Computed values

Q: What does r2SCAN+U give for calcite-type VBO3 (R-3c)?
A: The ρ_calc is 4.05 g/cm3 and the decomposition energy (negative if stable) is -41 meV atom⁻¹.

Task: estimate the DFT (r2SCAN) result for the (213) surface of CuAu (I41/amd).
Answer: surface energy γ 1.18 J m-2

Task: estimate the DFT (r2SCAN) result for Y2Pd5Si2 (P4/mmm).
Answer: ρ_calc 8.29 g/cm3, decomposition energy (negative if stable) -6 meV atom⁻¹, E_coh per atom 5.20 eV atom⁻¹ and DOS(E_F) 0.29 per eV per atom

Task: estimate the DFT (r2SCAN) result for Pt8PTe7 (P-4m2).
Answer: ρ_calc 10.05 g/cm3, decomposition energy (negative if stable) 139 meV atom⁻¹, E_coh per atom 4.32 eV atom⁻¹ and DOS(E_F) 0.32 per eV per atom

Task: estimate the r2SCAN+rVV10 result for cubic SrCaBi6 (Fm-3m, No. 225).
Answer: ρ_calc 9.29 g/cm3, E_coh per atom 2.89 eV atom⁻¹ and DOS(E_F) 0.43 per eV per atom

Task: estimate the DFT (r2SCAN) result for monoclinic Ag3CuRh2O6 (C2/m, No. 12).
Answer: net magnetic moment μ 0.00 μ_B/atom

Task: estimate the r2SCAN+rVV10 result for monoclinic Na2Si7As6 (P21/m, No. 11).
Answer: bulk modulus 35 GPa

Q: What does DFT (r2SCAN) give for cubic KWO3 (Pm-3m, No. 221)?
A: The shear modulus of elasticity is 137 GPa and the modulus of elasticity in tension is 342 GPa.